trigonal BiSb2Se3 in P-3m1, no. 164
functional: r2SCAN+rVV10
shear modulus: 21 GPa
Young's modulus: 52 GPa

tetragonal TaMnPd6 in P4/mmm, no. 123
functional: r2SCAN meta-GGA
largest atomic moment: 4.23 μB
magnetisation: 0.00 T
size of the spin polarisation at Fermi level: 0.00 %
lead of parallel spins over the best other order: -29 meV per magnetic atom

orthorhombic Ca5Al2Bi6 in Pbam, no. 55
functional: r2SCAN+rVV10, at 300 K with vibrations
volume at 300 K with vibrations by r2SCAN: 30.98 Å³ per atom

monoclinic HfVO4 in P2/c, no. 13, double counting: following, bands: r2scan, kelvin: 600, wavelength: 633
functional: r2SCAN+DMFT at 600 K with no U on the anions, paramagnetic, at long wavelengths
long-wave refractive index by DMFT: 2.50